| Crystal | System | Functional | net spin within the atom's Voronoi cell [electrons] |
|---|---|---|---|
| 4H-silicon carbide | interstitial Ti atom, 4H polytype, charge +2, spin 1, about C3v symmetry, nucleus: Si with 4 C at 1.84 to 1.97 Å and 1 Ti at 2.52 Å, 2.52 Å from the atom with the most spin, mean of 3 alike | r2SCAN on HSE06 geometries | 0.026 |